Calculated properties

TaFe3Ir4Sb4 in P-43m / r²SCAN / shear modulus G 47 GPa / elastic modulus 128 GPa
Sn₂Sb₂O₅ in P2₁/c, no. 14 / r2SCAN+rVV10 / calculated density 6.79 g/cc / ΔE vs. competing phases 59 meV atom⁻¹ / cohesive energy 4.49 eV/atom